DFT results

Within r²SCAN on HSE06 geometries, $\mathrm{O_{i}}$-$\mathrm{O_{i}}$ in monoclinic hafnium oxide (P2$_{1}$/c) (charge +1, spin 1/2, about C1 symmetry, nucleus: O with 1 O at 1.46 Å and 3 Hf at 2.17 to 2.29 Å, part of the defect, 4.71 Å from the atom with the most spin) (remark: in a test radical the isotropic part was over 25% off the all-electron value) is found to have an isotropic ¹⁷O hyperfine coupling a of 0.10 MHz and an axial ¹⁷O hyperfine coupling b (A∥ = a + 2b) of -0.10 MHz.

A $\mathrm{Cu_{Si}}$ center in quartz (silica) (P3$_{2}$21) (charge -1, spin 1, about C2 symmetry, nucleus: O with 1 Si at 1.59 Å and 1 Cu at 1.82 Å, 1.82 Å from the atom with the most spin, mean of 2 alike) was studied in PBEsol on HSE06 geometries, where its isotropic ¹⁷O hyperfine coupling a equals -26.6 MHz, its axial ¹⁷O hyperfine coupling b (A∥ = a + 2b) equals -16.5 MHz, its quadrupole coupling eQVzz/h of ¹⁷O equals -5.49 MHz and its net spin on the atom (in its Voronoi cell) equals 0.264 electrons.